{"compound": "KNbS3", "space_group": "R3m, No. 160", "method": "DFT (PBE)", "formation energy [eV/atom]": -1.0}
{"compound": "ordered Si0.5Ge0.5", "space_group": "P63/mmc, No. 194", "method": "DFT-LDA", "density of states within about 0.2 eV of the Fermi level [states/eV per atom]": 0.346, "mean Fermi velocity [10⁵ m/s]": 11.73, "energy relative to the wurtzite structure [meV/atom]": 253.1}
{"compound": "Cs2SnPbCl3Br3", "space_group": "Pm", "method": "DFT (PBE)", "hole mass (harmonic mean over directions) [m_e]": 0.207}
{"compound": "rock salt NbC", "method": "DFT (PBEsol)", "formation energy [eV/atom]": -0.6, "experiment": "formation enthalpy -140.6 kJ/mol, or -0.7286 eV/atom (face-centred cubic)"}